DFT results

Mg2Cl3Br (No. 156) by PBE+D3(BJ) => harmonic mean of the directional hole effective masses 0.863 mₑ, Hill shear modulus 12.64 GPa, isotropic Young's modulus in the Voigt–Reuss–Hill (VRH) scheme 31.82 GPa, C11 70.55 GPa, C12 18.67 GPa